Calculated properties

SnGe5S2Te4 (Cm, No. 8), +1% uniaxial strain along [100]; HSE06; calculated direct gap E_g,dir: 0.749 eV; energy relative to the unstrained structure: 0.364 meV atom⁻¹; axial stress under uniaxial loading (tensile positive): 0.420 GPa
HgZnSSe (P3m1, No. 156), +1% biaxial strain in the (0001) plane; HSE06; calculated direct gap E_g,dir: 0.822 eV
TiSiC2 (R3m), at 3 GPa; PBEsol; calculated direct gap E_g,dir: 1.357 eV
MgCN2 (P6_3/mmc, No. 194), +4.5% shear strain between [1-100] and [0001]; HSE06; calculated direct gap E_g,dir: 5.454 eV